DFT results

DFT (r2SCAN) predicts that Ca4AuBi (space group P21/m) has an average Bader charge of Ca of 1.26 e, an average Bader charge of Au of -2.79 e and an average Bader charge of Bi of -2.25 e.
r2SCAN+rVV10 predicts that C16H18RuS2 (space group P-1) has a zz component of the Ru electric-field-gradient tensor in its principal axis system of -4.20 ×10²¹ V/m², an electric field gradient asymmetry η at the ruthenium nucleus of 0.97, a Ru quadrupolar coupling constant CQ (absolute value) of 46.8 MHz and a Ru NQR frequency ν_NQR (highest line) of 12.4 MHz.